DFT results

Within HSE06 on r2SCAN geometries, a Zn atom (with a share of the trapped electrons; neighbours O at 2.00, 2.00 and 2.02 Å; nearest metal In at 2.85 Å; 1.43 Å from the defect) at an O vacancy (charge 0; the missing O was bonded to 2 In, 1 Ga and 1 Zn; nearest metals Zn at 1.4 Å, In at 2.3 Å, In at 2.4 Å, Ga at 2.4 Å and Zn at 3.5 Å) in non-crystalline In–Ga–Zn oxide with [In]:[Ga]:[Zn] = 2:1:1 (remark: such values missed their lab check; a learned potential made the glass; it may ionize in a larger cell; the sign means little, as η is near 1) is found to have a ⁶⁷Zn quadrupolar coupling constant C_Q of -16.2 MHz and a quadrupolar asymmetry of 0.90.
Within RPBE-D3//r2SCAN+rVV10, SiI4 adsorbed on hydroxylated anatase TiO2(001), with 4.7 terminal OH per nm² (coverage 0.78 per nm², intact) (remark: not checked against measurements; the real surface's reconstruction is left out) is found to have an E$_{ads}$ (negative for stable adsorption) of -0.74 eV.
Within r2SCAN, H_i in the interfacial region of GeO$_2$ on Ge(001) (2.4 Å from interface 1 in a-GeO$_2$, bonded to 1 O for q = +1 and to 1 O for q = -1) (remark: one site in one model; the H stays a proton, with its electrons on the stack's own atoms; its depth differs with its charge; the same calculation in HSE06 missed its lab check) is found to have an effective electron correlation energy, U_eff, of the defect in charge state 0 of 0.12 eV.
Within PBE0-D3(BJ)/SMD//B3LYP-D4 with no outer waters, the displacement of 3 H$_2$O from [Hf(OH)$_2$(H$_2$O)$_6$]²⁺(aq) by C$_2$H$_4$O$_2$(aq) to form [Hf(C$_2$H$_3$O$_2$)(OH)(H$_2$O)$_4$]²⁺(aq) (ligand, in any protonation state: acetate) (remark: not checked against measurements, and ωB97M-V/SMD's mean absolute error on binding constants is 8.1 log units) is found to have a log_10 K (25 °C) of 7.5.
Within RPBE//r2SCAN+rVV10, the removal of one surface atom as InH2(g) on initially clean InP(110) after adsorption of 12.2 H atoms per nm² (surface unit cell of 1.47 nm²) (remark: not checked against measurements; a rebuilt layer, which a real surface needn't reach; an upper bound) is found to have an energy cost of removal at the easiest site found, with any ligands abstracted from the surface of 2.88 eV.
Within LAK + Landauer transport, the Σ19 (116)[1-10] symmetric tilt grain boundary in bcc Ta (remark: the same calculation in r2SCAN missed its lab check) is found to have a resistance-area product of 0.705 fΩ m², a mean probability of electron backscattering at the interface of 54.2 % and a conductance per area from the Landauer formula of 0.7694 ×10¹⁵ S/m².
Within r2SCAN, a Zn atom (bonded to 4 O at 1.95 to 2.02 Å) in amorphous InGaZnO4 (cooled at 270 K/ps) (defect-free, quenched sample 7) (remark: such values missed their lab check; a learned potential made the glass) is found to have a ⁶⁷Zn quadrupolar coupling constant C_Q of 10.0 MHz and a quadrupolar asymmetry of 0.47.
Mg and V co-doped wurtzite AlN (16.7% and 8.33% of cation sites, respectively) (zero stress, single Al$_{36}$Mg$_8$V$_4$N$_{48}$ SQS, monodomain state) was studied in LDA (remark: not checked against measurements), where its e33 equals 1.80 C/m², its e31 equals -0.61 C/m², its e15 equals -0.29 C/m² and its e31,f piezoelectric coefficient of a substrate-clamped film equals -1.35 C/m².
The reaction WF6 → WF5* + F* at a full inhibitor layer of aniline (bound by aniline → C6H6N* + ½ H2; 4.5 per nm²) on bare TiN(100) (1.78 nm² cell) was studied in optB88-vdW//r2SCAN+rVV10 (remark: not checked against measurements; other bonds change too), where its ΔE$_{rxn}$ (separated reactants → adsorbed products) equals -1.60 eV.
Within r2SCAN ΔSCF on r2SCAN+rVV10 geometries, an O atom (in C4H10AlO; bonded to C and Al, and to Al of the surface) of reacted AlMe2(OiPr) (split into C4H10AlO (on Al and Ru) and CH3 (on Ru)) on pristine RuAl(110) (adsorption density 1.00 nm⁻²) (remark: not checked against measurements; other products may be lower) is found to have a core-level O 1s binding-energy shift (relative to O bonded to C and Al in gaseous AlMe2(OiPr), after adding the adsorbate-free surface's work function) of -0.55 eV, an initial-state part of the O 1s shift (relative to O bonded to C and Al in gaseous AlMe2(OiPr), after adding the adsorbate-free surface's work function) of 1.98 eV and a final-state (screening) part of the O 1s shift (relative to O bonded to C and Al in gaseous AlMe2(OiPr), after adding the adsorbate-free surface's work function) of -2.53 eV.
an Na atom dissolved interstitially in amorphous Zn$_2$SiO$_4$ (net charge +1, mean of the cells) was studied in DD-PBE0 on r2SCAN geometries (remark: not checked against measurements; a learned potential made the glass; may be too low, as a lower state was found), where its diffusion barrier for 10 Å of travel starting at the global-minimum site equals 1.98 eV.
An O atom (bonded to 3 Ga; 3.53 Å from the defect) at interstitial H (charge -1; as a hydroxyl; nearest metals Zn at 2.4 Å, Ga at 2.4 Å, Ga at 2.9 Å, Ga at 3.1 Å and Ga at 3.6 Å) in amorphous ternary oxide containing gallium and zinc in a mole ratio of 5 to 1 was studied in r2SCAN (remark: such values missed their lab check; a learned potential made the glass; metals trap two of the electrons, and in HSE06 such forms are almost never as stable as charge +1; includes a lasting rearrangement of the glass), where its C_Q(¹⁷O) equals 5.59 MHz and its quadrupolar asymmetry equals 0.59.
O$_\text{i}$ in ordered Sc$_{0.125}$Al$_{0.875}$N in Cm, monoclinic (chemically ordered alloy) was studied in r2SCAN with HSE06 band edges (remark: a lower state may be missing; the host's gap may be too narrow), where its (+1/0) level relative to the valence band maximum equals 1.19 eV, its donor ionization energy (+1/0) equals 4.16 eV, its (0/−2) level relative to the valence band maximum equals 3.22 eV and its (0/−2) level's depth below the conduction band minimum equals 2.12 eV.
Within DLPNO-CCSD(T)/CBS//B3LYP-D4 plus ωB97M-V/SMD solvation, the aqueous cleavage of the Si-Si bond of SiH2-SiH2 in the ring SiH2(SiH2)3 (a cluster model of amorphous silicon) by water (3 further explicit waters, in pure water, direct path with no adduct) (remark: this method missed its lab check) is found to have an overall free-energy barrier ΔG‡ (25 °C, largest climb from the reactants or any earlier minimum) of 103.4 kJ mol⁻¹ and a log10 of the reaction rate per bond in 1/s from the Eyring equation for pure water at 25 °C of -5.3.
Within r2SCAN, a free-standing 0.57 nm thick (110) film of CuAl$_2$ (copper dialuminide) in I4/mcm, tetragonal (5-layer slab, Al-terminated on both sides, outermost Al–Al interlayer spacing 1.35 Å before relaxation, ordered Cl adlayer on the top surface at 4.9 atoms/nm², transport along [001] at 300 K) (remark: not checked against measurements) is found to have a G$_{ball}$/W (ΔE$_F$ = -0.2 eV) of 3.03 G₀/nm, a G$_{ball}$/W (ΔE$_F$ = -0.1 eV) of 3.93 G₀/nm, a G$_{ball}$/W (ΔE$_F$ = +0.1 eV) of 4.17 G₀/nm and a G$_{ball}$/W (ΔE$_F$ = +0.2 eV) of 3.37 G₀/nm.
the gas-phase reaction e + BOF$_2$ → BF$_2$ + O⁺ + 2e was studied in CCSD(T)//ωB97X-D3(BJ) (remark: not checked against measurements), where its 0 K thermochemical threshold energy equals 19.16 eV.